DFT results

We ran optB86b-vdW on r2SCAN geometries on Sb migration by the interstitial mechanism in MoSi2 [I4/mmm] (remark: not checked against measurements; may not be converged with the cell's size) and found that its dissolution energy of Sb at the rate-limiting saddle point (reference: bulk antimony) is 9.90 eV.